Computed values

| compound | case | theory | remark | result |
|---|---|---|---|---|
| SiO2 on strained Si0.75Ge0.25(001) lattice-matched in plane to Si | Si atom (bonded to 3 O at 1.62 to 1.65 Å and 1 Si at 2.51 Å; 1.3 Å from the defect's centre; 5.3 Å into the amorphous SiO2 from the interface) at an O vacancy (charge 0; 4.5 Å into the amorphous SiO2 from the interface) in a stack | r2SCAN ΔSCF on HSE06 geometries | atoms' shifts narrowly missed their lab check; one small model of the interface; the alloy is an ordered stand-in; the frozen core made Si's shifts 12% too large in test molecules | defect-induced shift in the Si 2p binding energy of the same atom -0.64 eV |
| amorphous In2O3 (a-In2O3) | In atom (bonded to 6 O; to 5 O without the defect; 2.79 Å from the defect) at interstitial H (charge -1; as a hydroxyl; nearest metals In at 2.5 Å, In at 2.5 Å, In at 2.6 Å, In at 2.8 Å and In at 2.8 Å) | r2SCAN | not checked against measurements; a learned potential made the glass; it may ionize in a larger cell; metals trap two of the electrons, and in HSE06 such forms are almost never as stable as charge +1; includes a lasting rearrangement of the glass; without the cell's charged background, about 0.2 eV higher per unit of positive charge; with the core hole its sign may differ | initial-state indium 1s core-electron binding energy minus its mean value in the film without defects 0.19 eV; initial-state In 1s core-level shift (CLS) from the same atom's binding energy in the pristine structure -0.34 eV |
| amorphous InGaZnO4 (a-InGaZnO4) | O atom (bonded to 1 In, 1 Ga and 2 Zn at 1.92 to 2.26 Å), defect-free, quenched sample 7 | r2SCAN | such values missed their lab check; a learned potential made the glass | ¹⁷O quadrupole coupling C_Q (eQV_zz/h) -1.31 MHz; EFG asymmetry parameter η 0.59 |
| adsorbed I atom on TiN(100) with mixed N–Ti termination | - | r2SCAN+rVV10//rev-vdW-DF2 | the same calculation in rev-vdW-DF2 missed its lab check on binding energies | harmonic Gibbs free energy of adsorption at 10 Pa and 200 °C -2.25 eV; harmonic Gibbs free energy of adsorption at 10 Pa and 300 °C -2.05 eV; harmonic Gibbs free energy of adsorption at 10 Pa and 400 °C -1.85 eV |